[r²SCAN+rVV10] C₁₂H₈F₆O₃ (space group P-1, triclinic): occupation n_2p per C atom = 2.4, barycentre of the filled part of the C 2p band referenced to the valence band edge Ev = -5.61 eV, occupation n_1s per H atom = 0.6, barycentre of the filled part of the H 1s band referenced to the valence band edge Ev = -5.80 eV, occupation n_2p per O atom = 4.3, barycentre of the filled part of the O 2p band referenced to the valence band edge Ev = -4.87 eV
[DFT-r2SCAN] InGe₂TaO₈ (space group I-4m2, tetragonal): nearest-neighbour Ge–O distance = 1.74 Å, nearest-neighbour Ta–O distance = 2.03 Å, nearest-neighbour In–O distance = 2.13 Å
[DFT-r2SCAN] SrMg₄Cu₂ (space group P4₂/mnm, tetragonal): plasma energy ħω_p = 5.02 eV, square root of the mean-square Fermi velocity = 7.06 ×10⁵ m/s, product of electrical resistivity ρ and carrier mean free path λ = 14.8 ×10⁻¹⁶ Ω m², min. plasma freq. = 4.69 eV, ωp,max = 5.62 eV, ρ × λ (best axis) = 12.7 ×10⁻¹⁶ Ω m²
[DFT-r2SCAN] Y₂PtCu (space group P2₁/m, monoclinic): plasma energy ħω_p = 3.78 eV, square root of the mean-square Fermi velocity = 4.56 ×10⁵ m/s, product of electrical resistivity ρ and carrier mean free path λ = 16.8 ×10⁻¹⁶ Ω m², min. plasma freq. = 2.89 eV, ωp,max = 4.47 eV, ρ × λ (best axis) = 12.8 ×10⁻¹⁶ Ω m²
[DFT-r2SCAN] Ho₂Cr₂C₃ (space group C2/m, monoclinic): mean atoms-in-molecules (AIM) charge on Ho = 1.64 e, mean atoms-in-molecules (AIM) charge on Cr = 0.98 e, mean atoms-in-molecules (AIM) charge on C = -1.74 e
[DFT-r2SCAN] La₂CrAl₃ (space group P6₃/mmc, hexagonal): volume per atom = 22.5 Å³ per atom
[r²SCAN+rVV10 shifted to the HSE06 gap] C₂₆H₄₈Cl₂P₂Pd (space group P1, triclinic): direct absorption onset at α = 1 μm⁻¹ = 4.52 eV, calculated blueshift of the absorption onset from the bandgap = 0.13 eV, direct absorption onset at α = 10 μm⁻¹ = 4.53 eV, direct contribution to the absorption coefficient at 589 nm = 0.00 per μm, ideal solar cell efficiency η (thickness L = 0.5 μm, direct absorption) = 0.0 %
[DFT-r2SCAN] YPd₇As₂ (space group I4/mmm, tetragonal): interband ε2 averaged over 800–2500 nm = 20
[DFT-r2SCAN] Tm₂Ni₃Si₅ (space group Ibam, orthorhombic): bare Drude plasma energy = 3.41 eV, minimum unscreened ħω_p over polarizations = 2.77 eV, lowest-energy plasmon = 18.48 eV, fraction of incident sunlight absorbed by an opaque specimen = 45 %, light transmittance τv of a 10 nm layer = 25 %, hyperbolic bandwidth = 0.00 eV
[DFT-HSE06] NiScGaO₄ (space group Imma, orthorhombic): calculated smallest direct gap = 4.06 eV
[r²SCAN+rVV10] Cs₂CrSe₂S (space group C2/c, monoclinic): electron effective mass along a direction 2° from the reciprocal axis c* = 1.1 m_0, effective electron mass in the b direction = 4.6 m_0, electron effective mass in a direction tilted 2 degrees from the a axis = 18 m_0
[DFT-HSE06] MnRh₂O₆ (space group P4₂/mnm, tetragonal): largest magnitude of the magnetisation integrated over one Mn-centred atomic sphere = 2.64 μB, largest magnitude of the magnetisation integrated over one Rh-centred atomic sphere = 0.49 μB, largest magnitude of the magnetisation integrated over one O-centred atomic sphere = 0.16 μB